Relaxed structures from a DFT study of Ti substituting for Mo at the coincidence interface of tetragonal MoSi2(110) with bcc Ta(110)

They can include metastable forms and reference structures, such as a clean host or a free molecule. Learned potentials proposed many of the starting structures, and made any amorphous part.

A periodic cell (Mo35Si72Ta56Ti), relaxed in r2SCAN with the first 32 atoms held:
164
Lattice="-4.5389 7.8367 0 -9.0132 -7.8367 0 0 0 23.0665" pbc="T T T"
Ta -7.262 -4.161 19.727
Ta -6.916 -1.426 19.727
Ta -9.531 -0.243 19.727
Ta -9.186 2.493 19.727
Ta -10.165 -5.786 19.816
Ta -9.807 -2.971 19.803
Ta -4.37 -2.616 19.803
Ta -12.435 -1.868 19.816
Ta -1.448 -0.834 19.837
Ta -4.012 0.199 19.816
Ta -12.077 0.948 19.803
Ta -6.64 1.302 19.803
Ta -3.717 3.084 19.837
Ta -6.282 4.118 19.816
Si -9.293 -4.247 22.044
Si -4.885 -1.34 22.044
Si -11.562 -0.328 22.044
Si -7.155 2.578 22.044
Si -7.066 -5.446 22.104
Si -4.842 -4.059 22.104
Mo -7.089 -2.794 22.148
Si -9.336 -1.528 22.104
Si -7.111 -0.141 22.104
Si -2.608 -0.109 22.122
Mo -9.358 1.125 22.148
Si -2.557 2.359 22.122
Si -4.878 3.809 22.122
Si -4.826 6.277 22.122
Mo -9.31 -6.772 22.207
Mo -11.579 -2.854 22.207
Mo -4.868 1.185 22.207
Mo -7.137 5.104 22.207
Si -8.204 -6.078 1.319
Mo -10.459 -4.77 1.326
Mo -5.954 -4.753 1.293
Si -8.206 -3.464 1.297
Si -10.473 -2.16 1.319
Si -5.971 -2.123 1.297
Mo -12.728 -0.851 1.325
Mo -8.223 -0.834 1.294
Mo -3.718 -0.818 1.327
Si -10.475 0.454 1.296
Si -5.973 0.491 1.321
Si -1.451 0.474 1.331
Si -8.24 1.795 1.296
Si -3.714 1.775 1.332
Mo -5.988 3.101 1.326
Si -8.243 4.409 1.319
Si -3.72 4.392 1.331
Si -5.983 5.694 1.331
Mo -9.332 -6.713 3.586
Si -7.067 -5.398 3.575
Si -9.35 -4.106 3.578
Si -4.841 -4.108 3.575
Mo -11.601 -2.794 3.585
Mo -7.088 -2.793 3.576
Si -9.335 -1.48 3.576
Si -4.826 -1.482 3.582
Si -11.619 -0.187 3.577
Si -7.11 -0.19 3.578
Si -2.591 -0.189 3.584
Mo -9.357 1.124 3.575
Mo -4.845 1.125 3.588
Si -7.096 2.435 3.579
Si -2.573 2.436 3.583
Si -4.86 3.728 3.582
Mo -7.113 5.04 3.588
Si -4.842 6.356 3.58
Si -8.216 -6.064 5.844
Mo -10.468 -4.753 5.838
Mo -5.954 -4.753 5.843
Si -8.201 -3.438 5.845
Si -10.484 -2.145 5.844
Mo -12.735 -0.834 5.836
Mo -8.223 -0.833 5.849
Mo -3.712 -0.832 5.842
Si -10.471 0.481 5.845
Si -8.245 1.769 5.847
Mo -5.975 3.076 5.848
Si -8.232 4.394 5.844
Si -3.706 4.396 5.843
Si -5.993 5.69 5.841
Si -5.973 -2.147 5.854
Si -5.959 0.472 5.851
Si -1.44 0.477 5.852
Si -3.723 1.765 5.852
Mo -9.323 -6.723 8.096
Si -7.074 -5.421 8.12
Si -9.337 -4.111 8.098
Si -4.837 -4.082 8.12
Mo -11.595 -2.806 8.094
Mo -7.091 -2.791 8.125
Si -9.345 -1.5 8.125
Si -4.828 -1.482 8.126
Si -11.609 -0.196 8.1
Si -7.108 -0.161 8.133
Si -2.578 -0.199 8.121
Mo -9.361 1.127 8.127
Mo -4.842 1.123 8.133
Si -7.111 2.449 8.108
Si -2.582 2.436 8.098
Si -4.845 3.739 8.095
Mo -7.122 5.056 8.087
Si -4.855 6.353 8.09
Mo -10.437 -4.787 10.28
Mo -5.96 -4.745 10.331
Mo -12.721 -0.88 10.276
Mo -8.239 -0.825 10.341
Mo -6.014 3.174 10.278
Si -8.161 -6.193 10.443
Si -8.203 -3.475 10.382
Si -10.431 -2.274 10.447
Si -5.993 -2.092 10.383
Ti -3.781 -0.68 10.38
Si -10.476 0.438 10.387
Si -1.412 0.416 10.37
Si -8.257 1.834 10.384
Si -3.749 1.933 10.38
Si -3.703 4.359 10.362
Si -8.289 4.55 10.435
Si -6.033 5.791 10.371
Si -6.067 0.662 10.471
Ta -2.588 1.119 12.636
Ta -9.019 -7.733 12.677
Ta -8.681 -4.921 12.682
Ta -11.317 -3.831 12.669
Ta -5.779 -3.383 12.749
Ta -2.89 -1.789 12.678
Ta -10.945 -1.008 12.692
Ta -5.537 -0.654 12.67
Ta -5.153 2.148 12.681
Ta -7.782 3.26 12.683
Ta -4.855 5.056 12.655
Ta -8.392 -2.199 12.756
Ta -8.08 0.547 12.766
Ta -10.684 1.723 12.761
Ta -7.264 -4.185 15.092
Ta -9.849 -3.059 15.096
Ta -4.334 -2.525 15.088
Ta -6.922 -1.393 15.094
Ta -1.456 -0.834 15.074
Ta -9.537 -0.274 15.096
Ta -4.024 0.278 15.063
Ta -12.117 0.863 15.104
Ta -6.611 1.394 15.103
Ta -1.158 1.973 15.058
Ta -9.193 2.527 15.093
Ta -3.722 3.085 15.086
Ta -6.286 4.196 15.064
Ta -3.422 5.895 15.06
Ta -8.712 -5.017 17.387
Ta -5.785 -3.352 17.393
Ta -8.398 -2.234 17.394
Ta -2.884 -1.681 17.425
Ta -10.981 -1.1 17.387
Ta -5.473 -0.568 17.391
Ta -0.02 0.018 17.427
Ta -8.055 0.565 17.397
Ta -2.584 1.126 17.404
Ta -10.668 1.688 17.396
Ta -5.151 2.234 17.432
Ta -7.739 3.351 17.389
Ta -2.286 3.933 17.427
Ta -4.855 5.045 17.402

A periodic cell (Mo35Si72Ta56Ti), relaxed in r2SCAN with the first 32 atoms held:
164
Lattice="-4.5389 7.8367 0 -9.0132 -7.8367 0 0 0 23.0665" pbc="T T T"
Ta -7.262 -4.161 19.727
Ta -6.916 -1.426 19.727
Ta -9.531 -0.243 19.727
Ta -9.186 2.493 19.727
Ta -10.165 -5.786 19.816
Ta -9.807 -2.971 19.803
Ta -4.37 -2.616 19.803
Ta -12.435 -1.868 19.816
Ta -1.448 -0.834 19.837
Ta -4.012 0.199 19.816
Ta -12.077 0.948 19.803
Ta -6.64 1.302 19.803
Ta -3.717 3.084 19.837
Ta -6.282 4.118 19.816
Si -9.293 -4.247 22.044
Si -4.885 -1.34 22.044
Si -11.562 -0.328 22.044
Si -7.155 2.578 22.044
Si -7.066 -5.446 22.104
Si -4.842 -4.059 22.104
Mo -7.089 -2.794 22.148
Si -9.336 -1.528 22.104
Si -7.111 -0.141 22.104
Si -2.608 -0.109 22.122
Mo -9.358 1.125 22.148
Si -2.557 2.359 22.122
Si -4.878 3.809 22.122
Si -4.826 6.277 22.122
Mo -9.31 -6.772 22.207
Mo -11.579 -2.854 22.207
Mo -4.868 1.185 22.207
Mo -7.137 5.104 22.207
Si -8.204 -6.078 1.32
Mo -10.459 -4.769 1.325
Mo -5.954 -4.752 1.294
Si -8.207 -3.464 1.297
Si -10.473 -2.16 1.319
Si -5.972 -2.123 1.297
Mo -12.728 -0.851 1.324
Mo -8.224 -0.834 1.293
Mo -3.719 -0.818 1.324
Si -10.476 0.454 1.297
Si -5.975 0.491 1.319
Si -1.451 0.474 1.332
Si -8.241 1.796 1.297
Si -3.714 1.776 1.331
Mo -5.989 3.101 1.325
Si -8.244 4.41 1.32
Si -3.721 4.393 1.331
Si -5.984 5.694 1.332
Mo -9.333 -6.712 3.585
Si -7.067 -5.397 3.579
Si -9.35 -4.105 3.579
Si -4.842 -4.108 3.579
Mo -11.602 -2.793 3.584
Mo -7.09 -2.792 3.576
Si -9.337 -1.48 3.577
Si -4.828 -1.482 3.578
Si -11.62 -0.187 3.578
Si -7.111 -0.189 3.577
Si -2.592 -0.188 3.581
Mo -9.358 1.124 3.576
Mo -4.846 1.125 3.584
Si -7.098 2.437 3.579
Si -2.573 2.438 3.58
Si -4.862 3.73 3.58
Mo -7.116 5.043 3.585
Si -4.843 6.357 3.581
Mo -10.469 -4.752 5.836
Mo -5.955 -4.752 5.847
Si -8.202 -3.44 5.85
Si -10.486 -2.146 5.846
Si -5.974 -2.149 5.848
Mo -12.736 -0.835 5.836
Mo -3.712 -0.833 5.836
Si -10.474 0.48 5.848
Si -5.963 0.477 5.846
Si -1.439 0.479 5.844
Si -8.247 1.772 5.85
Si -3.726 1.771 5.841
Mo -5.98 3.084 5.836
Si -3.709 4.397 5.841
Si -5.996 5.689 5.844
Si -8.214 -6.063 5.853
Mo -8.224 -0.834 5.851
Si -8.235 4.395 5.853
Mo -9.332 -6.731 8.095
Si -7.073 -5.422 8.145
Si -9.342 -4.121 8.102
Si -4.836 -4.083 8.145
Mo -11.597 -2.81 8.096
Mo -7.09 -2.795 8.132
Si -9.347 -1.507 8.128
Si -4.84 -1.468 8.108
Si -11.608 -0.201 8.108
Si -7.102 -0.162 8.128
Si -2.579 -0.185 8.091
Mo -9.359 1.127 8.132
Mo -4.852 1.141 8.096
Si -2.588 2.432 8.089
Si -7.107 2.453 8.103
Si -4.848 3.736 8.089
Mo -7.117 5.062 8.095
Si -4.857 6.353 8.091
Mo -10.455 -4.818 10.281
Mo -12.716 -0.9 10.286
Mo -8.225 -0.834 10.328
Mo -3.733 -0.769 10.287
Mo -5.994 3.15 10.282
Ti -5.955 -4.752 10.384
Si -8.223 -3.477 10.375
Si -10.426 -2.283 10.442
Si -5.985 -2.108 10.403
Si -10.464 0.44 10.403
Si -1.418 0.401 10.368
Si -6.023 0.614 10.443
Si -8.226 1.809 10.375
Si -3.746 1.851 10.365
Si -3.69 4.317 10.365
Si -6.018 5.767 10.368
Si -8.144 -6.21 10.461
Si -8.305 4.542 10.462
Ta -9.036 -7.742 12.676
Ta -8.674 -4.92 12.689
Ta -11.297 -3.82 12.674
Ta -2.872 -1.762 12.676
Ta -10.943 -1.02 12.69
Ta -5.503 -0.648 12.691
Ta -2.586 1.13 12.652
Ta -5.15 2.152 12.674
Ta -7.772 3.251 12.689
Ta -4.849 5.039 12.652
Ta -5.766 -3.386 12.76
Ta -8.385 -2.199 12.757
Ta -8.061 0.531 12.757
Ta -10.68 1.717 12.76
Ta -7.262 -4.193 15.092
Ta -9.843 -3.054 15.104
Ta -4.33 -2.532 15.095
Ta -6.918 -1.397 15.093
Ta -1.447 -0.834 15.088
Ta -9.529 -0.271 15.093
Ta -4.014 0.275 15.058
Ta -12.117 0.864 15.095
Ta -6.604 1.386 15.104
Ta -1.15 1.979 15.062
Ta -9.185 2.524 15.092
Ta -3.717 3.084 15.087
Ta -6.284 4.19 15.062
Ta -3.419 5.893 15.058
Ta -8.712 -5.019 17.392
Ta -5.782 -3.354 17.396
Ta -8.393 -2.233 17.396
Ta -2.878 -1.685 17.429
Ta -10.977 -1.098 17.386
Ta -5.47 -0.57 17.386
Ta -0.017 0.017 17.429
Ta -8.054 0.565 17.396
Ta -2.583 1.125 17.402
Ta -10.666 1.686 17.396
Ta -5.151 2.234 17.429
Ta -7.736 3.351 17.392
Ta -2.283 3.935 17.429
Ta -4.85 5.044 17.402

A periodic cell (Mo35Si72Ta56Ti), relaxed in r2SCAN with the first 32 atoms held:
164
Lattice="-4.5389 7.8367 0 -9.0132 -7.8367 0 0 0 23.0665" pbc="T T T"
Ta -7.262 -4.161 19.727
Ta -6.916 -1.426 19.727
Ta -9.531 -0.243 19.727
Ta -9.186 2.493 19.727
Ta -10.165 -5.786 19.816
Ta -9.807 -2.971 19.803
Ta -4.37 -2.616 19.803
Ta -12.435 -1.868 19.816
Ta -1.448 -0.834 19.837
Ta -4.012 0.199 19.816
Ta -12.077 0.948 19.803
Ta -6.64 1.302 19.803
Ta -3.717 3.084 19.837
Ta -6.282 4.118 19.816
Si -9.293 -4.247 22.044
Si -4.885 -1.34 22.044
Si -11.562 -0.328 22.044
Si -7.155 2.578 22.044
Si -7.066 -5.446 22.104
Si -4.842 -4.059 22.104
Mo -7.089 -2.794 22.148
Si -9.336 -1.528 22.104
Si -7.111 -0.141 22.104
Si -2.608 -0.109 22.122
Mo -9.358 1.125 22.148
Si -2.557 2.359 22.122
Si -4.878 3.809 22.122
Si -4.826 6.277 22.122
Mo -9.31 -6.772 22.207
Mo -11.579 -2.854 22.207
Mo -4.868 1.185 22.207
Mo -7.137 5.104 22.207
Si -8.205 -6.077 1.319
Mo -10.46 -4.769 1.323
Mo -5.954 -4.754 1.291
Si -8.208 -3.465 1.297
Si -10.474 -2.16 1.32
Si -5.971 -2.122 1.297
Mo -12.729 -0.85 1.323
Mo -8.225 -0.833 1.291
Mo -3.719 -0.818 1.323
Si -10.477 0.454 1.297
Si -5.975 0.491 1.319
Si -1.452 0.474 1.331
Si -8.241 1.796 1.297
Si -3.714 1.776 1.331
Mo -5.989 3.101 1.323
Si -8.245 4.41 1.319
Si -3.721 4.392 1.331
Si -5.984 5.694 1.331
Mo -9.334 -6.713 3.582
Si -7.071 -5.397 3.575
Si -9.35 -4.104 3.584
Si -4.843 -4.105 3.576
Mo -11.605 -2.793 3.582
Mo -7.09 -2.793 3.567
Si -9.338 -1.482 3.576
Si -4.831 -1.483 3.584
Si -11.621 -0.187 3.578
Si -7.11 -0.19 3.575
Si -2.593 -0.188 3.58
Mo -9.36 1.125 3.577
Mo -4.847 1.126 3.582
Si -7.098 2.437 3.578
Si -2.575 2.438 3.58
Si -4.862 3.73 3.58
Mo -7.115 5.043 3.582
Si -4.844 6.357 3.58
Si -8.218 -6.065 5.845
Mo -10.475 -4.755 5.831
Mo -5.954 -4.755 5.839
Si -10.489 -2.145 5.844
Mo -12.74 -0.835 5.836
Mo -8.228 -0.832 5.839
Mo -3.707 -0.832 5.831
Si -5.964 0.479 5.845
Si -1.443 0.48 5.843
Si -3.726 1.77 5.843
Mo -5.981 3.085 5.836
Si -8.232 4.394 5.844
Si -3.709 4.396 5.842
Si -5.998 5.691 5.842
Si -8.202 -3.439 5.854
Si -5.98 -2.148 5.854
Si -10.477 0.479 5.851
Si -8.244 1.771 5.851
Mo -9.33 -6.735 8.101
Si -7.079 -5.415 8.126
Si -9.32 -4.106 8.104
Si -4.84 -4.078 8.122
Mo -11.604 -2.807 8.102
Si -9.343 -1.509 8.121
Si -4.863 -1.48 8.105
Si -11.609 -0.196 8.104
Si -7.104 -0.171 8.126
Si -2.589 -0.188 8.09
Mo -9.361 1.125 8.13
Mo -4.852 1.148 8.101
Si -7.113 2.446 8.105
Si -2.581 2.438 8.09
Si -4.848 3.736 8.09
Mo -7.118 5.056 8.103
Si -4.86 6.351 8.09
Ti -7.091 -2.793 8.155
Mo -10.452 -4.819 10.289
Mo -5.959 -4.753 10.339
Mo -12.717 -0.898 10.284
Mo -8.226 -0.834 10.339
Mo -3.731 -0.767 10.29
Mo -6.004 3.147 10.285
Si -8.159 -6.207 10.446
Si -8.198 -3.485 10.41
Si -10.431 -2.288 10.449
Si -5.986 -2.101 10.412
Si -10.478 0.433 10.38
Si -1.424 0.396 10.367
Si -6.024 0.62 10.447
Si -8.245 1.818 10.381
Si -3.745 1.854 10.366
Si -3.693 4.319 10.369
Si -6.015 5.767 10.369
Si -8.29 4.537 10.451
Ta -9.031 -7.742 12.676
Ta -8.673 -4.925 12.687
Ta -11.3 -3.82 12.679
Ta -2.878 -1.765 12.679
Ta -10.945 -1.006 12.687
Ta -5.504 -0.661 12.687
Ta -2.583 1.126 12.651
Ta -5.146 2.157 12.677
Ta -7.77 3.257 12.689
Ta -4.852 5.044 12.655
Ta -5.779 -3.39 12.771
Ta -8.396 -2.196 12.771
Ta -8.053 0.533 12.76
Ta -10.661 1.717 12.759
Ta -7.261 -4.192 15.098
Ta -9.845 -3.058 15.106
Ta -4.333 -2.528 15.107
Ta -6.916 -1.394 15.098
Ta -1.448 -0.834 15.087
Ta -9.53 -0.274 15.096
Ta -4.016 0.275 15.059
Ta -12.114 0.86 15.103
Ta -6.602 1.39 15.103
Ta -1.148 1.976 15.059
Ta -9.185 2.524 15.096
Ta -3.716 3.085 15.087
Ta -6.283 4.193 15.063
Ta -3.419 5.894 15.062
Ta -8.708 -5.019 17.389
Ta -5.783 -3.354 17.398
Ta -8.395 -2.232 17.398
Ta -2.88 -1.684 17.429
Ta -10.979 -1.1 17.39
Ta -5.469 -0.567 17.389
Ta -0.015 0.016 17.429
Ta -8.053 0.565 17.397
Ta -2.582 1.125 17.401
Ta -10.664 1.685 17.397
Ta -5.149 2.235 17.429
Ta -7.737 3.35 17.39
Ta -2.284 3.934 17.429
Ta -4.852 5.044 17.402

A periodic cell (Mo35Si72Ta56Ti), relaxed in r2SCAN with the first 32 atoms held:
164
Lattice="-4.5389 7.8367 0 -9.0132 -7.8367 0 0 0 23.0665" pbc="T T T"
Ta -7.262 -4.161 19.727
Ta -6.916 -1.426 19.727
Ta -9.531 -0.243 19.727
Ta -9.186 2.493 19.727
Ta -10.165 -5.786 19.816
Ta -9.807 -2.971 19.803
Ta -4.37 -2.616 19.803
Ta -12.435 -1.868 19.816
Ta -1.448 -0.834 19.837
Ta -4.012 0.199 19.816
Ta -12.077 0.948 19.803
Ta -6.64 1.302 19.803
Ta -3.717 3.084 19.837
Ta -6.282 4.118 19.816
Si -9.293 -4.247 22.044
Si -4.885 -1.34 22.044
Si -11.562 -0.328 22.044
Si -7.155 2.578 22.044
Si -7.066 -5.446 22.104
Si -4.842 -4.059 22.104
Mo -7.089 -2.794 22.148
Si -9.336 -1.528 22.104
Si -7.111 -0.141 22.104
Si -2.608 -0.109 22.122
Mo -9.358 1.125 22.148
Si -2.557 2.359 22.122
Si -4.878 3.809 22.122
Si -4.826 6.277 22.122
Mo -9.31 -6.772 22.207
Mo -11.579 -2.854 22.207
Mo -4.868 1.185 22.207
Mo -7.137 5.104 22.207
Si -8.204 -6.079 1.318
Mo -10.46 -4.77 1.324
Mo -5.955 -4.753 1.292
Si -8.208 -3.465 1.295
Si -10.474 -2.161 1.319
Si -5.973 -2.123 1.296
Mo -12.73 -0.852 1.323
Mo -8.225 -0.835 1.292
Mo -3.719 -0.82 1.325
Si -10.477 0.453 1.296
Si -5.975 0.49 1.319
Si -1.452 0.474 1.33
Si -8.241 1.794 1.296
Si -3.714 1.775 1.331
Mo -5.99 3.101 1.325
Si -8.244 4.408 1.319
Si -3.721 4.391 1.331
Si -5.984 5.693 1.331
Mo -9.333 -6.713 3.582
Si -7.069 -5.399 3.575
Si -9.352 -4.106 3.576
Si -4.844 -4.109 3.576
Mo -11.604 -2.794 3.582
Mo -7.091 -2.796 3.572
Si -9.339 -1.481 3.574
Si -4.832 -1.483 3.576
Si -11.621 -0.188 3.576
Si -7.111 -0.19 3.581
Si -2.592 -0.188 3.578
Mo -9.361 1.124 3.573
Mo -4.847 1.123 3.579
Si -7.098 2.431 3.578
Si -2.576 2.436 3.585
Si -4.86 3.726 3.582
Mo -7.115 5.04 3.591
Si -4.843 6.354 3.58
Si -8.219 -6.064 5.843
Mo -10.466 -4.751 5.831
Mo -5.959 -4.755 5.844
Si -8.207 -3.44 5.843
Si -5.981 -2.153 5.843
Si -10.486 -2.147 5.843
Mo -12.739 -0.834 5.835
Mo -8.231 -0.837 5.84
Mo -3.714 -0.836 5.832
Si -10.474 0.478 5.844
Si -5.963 0.471 5.849
Si -1.439 0.477 5.84
Si -8.249 1.769 5.849
Si -3.726 1.765 5.848
Mo -5.979 3.076 5.84
Si -3.71 4.397 5.844
Si -5.995 5.689 5.847
Si -8.237 4.39 5.85
Mo -9.324 -6.728 8.099
Si -7.08 -5.421 8.122
Si -9.349 -4.12 8.101
Si -4.839 -4.08 8.126
Mo -11.598 -2.801 8.1
Mo -7.097 -2.8 8.128
Si -9.343 -1.501 8.122
Si -4.85 -1.478 8.092
Si -11.613 -0.196 8.1
Si -7.102 -0.152 8.123
Si -2.579 -0.18 8.082
Mo -9.372 1.129 8.132
Si -7.108 2.446 8.115
Si -2.609 2.429 8.091
Si -4.852 3.73 8.103
Mo -7.129 5.063 8.097
Si -4.862 6.352 8.091
Ti -4.854 1.125 8.151
Mo -10.446 -4.804 10.286
Mo -5.966 -4.746 10.338
Mo -12.72 -0.89 10.281
Mo -8.24 -0.832 10.34
Mo -3.752 -0.738 10.271
Mo -6.018 3.167 10.297
Si -8.164 -6.201 10.444
Si -8.213 -3.482 10.379
Si -10.432 -2.28 10.444
Si -5.991 -2.093 10.392
Si -10.484 0.435 10.383
Si -1.426 0.409 10.37
Si -8.269 1.83 10.383
Si -3.754 1.866 10.407
Si -3.697 4.335 10.369
Si -8.306 4.55 10.442
Si -6.021 5.783 10.361
Si -6.027 0.629 10.493
Ta -9.024 -7.735 12.676
Ta -8.672 -4.924 12.683
Ta -11.302 -3.819 12.677
Ta -2.88 -1.769 12.675
Ta -10.933 -1.005 12.686
Ta -5.49 -0.654 12.699
Ta -2.587 1.124 12.655
Ta -5.149 2.176 12.704
Ta -7.777 3.266 12.687
Ta -4.851 5.065 12.655
Ta -5.779 -3.385 12.765
Ta -8.385 -2.196 12.757
Ta -8.029 0.539 12.755
Ta -10.651 1.719 12.757
Ta -7.259 -4.189 15.093
Ta -9.841 -3.056 15.098
Ta -4.33 -2.526 15.102
Ta -12.427 -1.935 15.062
Ta -6.914 -1.394 15.098
Ta -1.446 -0.831 15.085
Ta -9.523 -0.27 15.092
Ta -4.011 0.28 15.07
Ta -12.106 0.864 15.099
Ta -6.602 1.393 15.104
Ta -1.146 1.976 15.061
Ta -9.184 2.526 15.095
Ta -3.713 3.092 15.095
Ta -6.281 4.198 15.064
Ta -8.707 -5.016 17.388
Ta -5.783 -3.352 17.398
Ta -8.395 -2.231 17.395
Ta -2.879 -1.683 17.429
Ta -10.976 -1.097 17.388
Ta -5.467 -0.567 17.39
Ta -0.012 0.018 17.428
Ta -8.05 0.567 17.396
Ta -2.58 1.127 17.403
Ta -10.662 1.688 17.395
Ta -5.148 2.237 17.43
Ta -7.737 3.353 17.39
Ta -2.282 3.937 17.429
Ta -4.849 5.046 17.404

A slab (Mo35Si72Ta56Ti), relaxed in r2SCAN with the first 32 atoms held:
164
Lattice="-4.5389 7.8367 0 -9.0132 -7.8367 0 0 0 33.63" pbc="T T F"
Ta -7.262 -4.16 13.429
Ta -6.917 -1.425 13.429
Ta -9.532 -0.241 13.429
Ta -9.186 2.494 13.429
Ta -10.166 -5.785 13.518
Ta -9.808 -2.969 13.505
Ta -4.371 -2.615 13.505
Ta -12.436 -1.866 13.518
Ta -1.448 -0.833 13.539
Ta -4.013 0.201 13.518
Ta -12.078 0.949 13.505
Ta -6.64 1.304 13.505
Ta -3.718 3.086 13.539
Ta -6.283 4.119 13.518
Si -9.293 -4.246 15.746
Si -4.886 -1.339 15.746
Si -11.563 -0.327 15.746
Si -7.155 2.58 15.746
Si -7.067 -5.445 15.807
Si -4.843 -4.058 15.807
Mo -7.089 -2.792 15.85
Si -9.337 -1.526 15.807
Si -7.112 -0.139 15.807
Si -2.609 -0.108 15.824
Mo -9.359 1.126 15.85
Si -2.557 2.36 15.824
Si -4.878 3.811 15.824
Si -4.827 6.279 15.824
Mo -9.31 -6.771 15.909
Mo -11.58 -2.852 15.909
Mo -4.868 1.186 15.909
Mo -7.138 5.105 15.909
Ta -8.697 -5.039 6.498
Ta -5.798 -3.349 6.491
Ta -8.382 -2.234 6.491
Ta -2.897 -1.663 6.495
Ta -10.967 -1.12 6.498
Ta -5.483 -0.545 6.498
Ta -0.001 -0.002 6.495
Ta -8.067 0.569 6.491
Ta -2.584 1.127 6.505
Ta -10.651 1.684 6.491
Ta -5.166 2.255 6.495
Ta -7.752 3.374 6.499
Ta -2.27 3.917 6.495
Ta -4.853 5.045 6.505
Ta -10.147 -5.873 8.775
Ta -7.248 -4.19 8.76
Ta -9.834 -3.074 8.764
Ta -4.346 -2.509 8.764
Ta -12.416 -1.955 8.775
Ta -6.932 -1.393 8.76
Ta -1.449 -0.832 8.776
Ta -9.517 -0.272 8.76
Ta -4.033 0.29 8.775
Ta -12.103 0.844 8.764
Ta -6.616 1.409 8.764
Ta -9.202 2.525 8.76
Ta -3.718 3.086 8.776
Ta -6.303 4.208 8.774
Ta -8.708 -5.014 11.094
Ta -5.781 -3.348 11.097
Ta -8.399 -2.235 11.097
Ta -2.878 -1.686 11.132
Ta -10.978 -1.096 11.094
Ta -5.471 -0.569 11.094
Ta -0.019 0.021 11.132
Ta -8.051 0.57 11.097
Ta -2.583 1.127 11.113
Ta -10.668 1.683 11.097
Ta -5.148 2.232 11.132
Ta -7.741 3.349 11.094
Ta -2.288 3.94 11.132
Ta -4.853 5.045 11.113
Si -8.206 -6.077 18.087
Mo -10.461 -4.768 18.095
Mo -5.955 -4.751 18.062
Si -8.208 -3.462 18.063
Si -10.475 -2.158 18.087
Si -5.971 -2.121 18.063
Mo -12.73 -0.85 18.095
Mo -8.224 -0.832 18.062
Mo -3.719 -0.815 18.096
Si -10.478 0.456 18.063
Si -5.973 0.493 18.088
Si -1.452 0.475 18.099
Si -8.24 1.797 18.063
Si -3.714 1.777 18.1
Mo -5.988 3.103 18.094
Si -8.243 4.412 18.088
Si -3.721 4.394 18.099
Si -5.984 5.696 18.1
Si -7.071 -5.396 20.34
Si -9.352 -4.103 20.345
Si -4.839 -4.103 20.342
Mo -7.089 -2.79 20.34
Si -9.34 -1.478 20.34
Si -11.622 -0.184 20.346
Si -7.108 -0.186 20.342
Mo -9.359 1.127 20.34
Si -7.097 2.439 20.347
Mo -9.336 -6.71 20.353
Mo -11.604 -2.791 20.353
Si -4.827 -1.479 20.351
Si -2.592 -0.186 20.355
Mo -4.847 1.13 20.356
Si -2.576 2.439 20.352
Si -4.861 3.733 20.351
Mo -7.113 5.044 20.356
Si -4.845 6.359 20.351
Si -8.217 -6.059 22.608
Mo -10.473 -4.749 22.607
Mo -5.955 -4.748 22.604
Si -8.21 -3.438 22.603
Si -10.486 -2.142 22.609
Si -5.97 -2.141 22.616
Mo -12.741 -0.83 22.608
Mo -8.225 -0.831 22.604
Mo -3.709 -0.831 22.61
Si -10.479 0.481 22.605
Si -5.962 0.477 22.613
Si -1.447 0.479 22.622
Si -8.243 1.775 22.606
Si -3.722 1.774 22.616
Mo -5.979 3.087 22.619
Si -8.234 4.401 22.614
Si -3.713 4.399 22.612
Si -5.994 5.698 22.615
Mo -11.607 -2.788 24.85
Mo -7.098 -2.792 24.849
Mo -9.361 1.128 24.848
Mo -9.332 -6.705 24.852
Si -7.068 -5.394 24.892
Si -9.361 -4.102 24.893
Si -4.847 -4.107 24.889
Si -9.34 -1.473 24.889
Si -4.81 -1.468 24.915
Si -11.627 -0.187 24.89
Si -7.118 -0.187 24.891
Si -2.608 -0.192 24.917
Mo -4.839 1.117 24.869
Si -7.093 2.443 24.886
Si -2.57 2.447 24.891
Si -4.863 3.733 24.888
Mo -7.118 5.059 24.869
Si -4.837 6.364 24.893
Mo -10.475 -4.748 27.043
Mo -5.954 -4.748 27.042
Mo -12.734 -0.829 27.044
Mo -8.234 -0.831 27.043
Mo -5.978 3.088 27.028
Si -8.234 -6.062 27.147
Si -8.195 -3.434 27.145
Si -10.497 -2.16 27.128
Si -6 -2.149 27.062
Si -10.471 0.5 27.126
Si -5.981 0.535 27.128
Si -1.417 0.489 27.065
Si -8.261 1.762 27.12
Si -3.762 1.817 27.123
Si -8.194 4.359 27.123
Si -3.695 4.414 27.122
Si -5.975 5.641 27.129
Ti -3.709 -0.83 27.264
